When an O atom (bonded to 1 Ga and 2 Zn; 2.13 Å from the defect) at interstitial H (charge -1; as a hydroxyl; nearest metals Zn at 2.4 Å, Zn at 2.6 Å, In at 2.8 Å, In at 2.8 Å and In at 2.9 Å) in InGaZnO4 in the amorphous state is calculated with LAK on r2SCAN geometries (remark: such values missed their lab check; a learned potential made the glass; it may ionize in a larger cell; metals trap two of the electrons, and in HSE06 such forms are almost never as stable as charge +1), the ¹⁷O C_Q is 4.55 MHz.